YMg2Au2Ga2 [R-3m] by r²SCAN => absorption cross section per particle volume (C_abs/V) for a small sphere immersed in water, 400 to 700 nm 22 μm²/μm³, absorption cross section per particle volume (C_abs/V) for a small sphere immersed in water, 700 to 1350 nm 7.5 μm²/μm³
MgCuAu2 [P4/mmm] by r²SCAN => interband contribution to ε2 at 3 eV 6.0, interband contribution to ε2 at 5 eV 3.4
Y2HfZrN4 [P2/m] by r²SCAN (remark: metallic, and in good metals electrons carry most of the heat) => K/G 1.37, longitudinal elastic wave velocity (vl) 7.34 km s⁻¹, shear wave velocity 4.46 km s⁻¹, mean acoustic wave velocity 4.93 km s⁻¹, Debye temperature (ΘD) 624 K, κ_min 1.6 W/(m·K)
BaPd2SnSb [P2_1/m] by r²SCAN => CIE L* 78, CIELAB a* (+ red, − green) 1, CIE b* 35, CIELAB chroma 35
Ni2IrGa [F-43m] by r2SCAN + SOC => μ_orb of Ir (spins ∥ a) 0.061 Bohr magnetons
BaDyFe2O5 [Pmma] by r2SCAN+U (remark: 4f levels left out) => ΔE_hull 16 meV atom⁻¹, density ρ 6.97 g cm⁻³, total magnetic moment μ_tot excluding 4f electrons 0.00 μB per formula unit
TmNi4Au [F-43m] by r²SCAN => Tm site magnetic moment without 4f moments -0.06 Bohr magnetons, Ni site magnetic moment without 4f moments 0.40 Bohr magnetons
CsHgCo2Br8 [R-3] by r2SCAN+U+rVV10 => nearest-neighbour Co–Br distance 2.37 Å, nearest-neighbour Hg–Br distance 2.79 Å, nearest-neighbour Cs–Br distance 3.79 Å
K2HgPaI6 [R3] by r2SCAN+rVV10 => VB1–VB2 splitting in the spin channel of the VBM 1.03 eV, energy spacing ΔE between the α- and β-spin valence-band tops 1.01 eV
CuNiF4 [P21/c] by r2SCAN+U => net magnetic moment μ 0.0 Bohr magnetons per atom
LaSc4Au5 [P4/mmm] by r²SCAN (remark: metallic, and in good metals electrons carry most of the heat) => K/G 2.83, longitudinal elastic wave velocity (vl) 3.84 km s⁻¹, shear wave velocity 1.88 km s⁻¹, mean acoustic wave velocity 2.11 km s⁻¹, Debye temperature (ΘD) 230 K, κ_min 0.56 W/(m·K)
Mg3Pd2Ga [Fd-3m] by r²SCAN => principal component of the electric field gradient at the magnesium site -1.80 ×10²¹ V/m², EFG asymmetry parameter η at the Mg site 0.27, magnitude of e²qQ/h at the Mg site 8.65 MHz, highest Mg NQR frequency 2.56 MHz, principal component of the electric field gradient at the palladium site -5.84 ×10²¹ V/m², EFG asymmetry parameter η at the Pd site 0.00
VO(AsO4) [Pna21] by r2SCAN shifted to the HSE06 gap => lowest photon energy with direct absorption coefficient α_dir ≥ 1 μm⁻¹ 3.36 eV, calculated onset–gap separation (E_onset − E_gap) 0.05 eV, lowest photon energy with direct absorption coefficient α_dir ≥ 10 μm⁻¹ 3.43 eV, direct contribution to the absorption coefficient at 589 nm 0.00 per μm, ideal solar cell efficiency for a 0.5 μm thick absorber with direct absorption only 1.9 %
MgVAsO6 [P-31c] by r²SCAN => formation energy -2.1 eV atom⁻¹
C12H9FN2O [Cc] by r2SCAN+rVV10 => dE_g/dP -53.1 meV/GPa, calculated dE_g/d ln V 0.63 eV, calculated volume deformation potential of the minimum direct band gap 0.47 eV, B 11.9 GPa
Ag2Sn3Se4 [C2/m] by r2SCAN + SOC => hole-band spin splitting 0.00 meV, linear spin-splitting coefficient for holes 0.00 eV Å, spin-splitting energy ΔE (CB) 0.00 meV, conduction-band spin-splitting constant α 0.00 eV Å